Calculated properties

- Al₆GaInAs₈ in Imm2, no. 44: DFT (PBE) (remark: doubtful: it includes the strain energy of another functional's geometry) enthalpy of mixing ΔH_mix from the Amm2 end members GaAl₃As₄ and InAl₃As₄ 1.422 meV/atom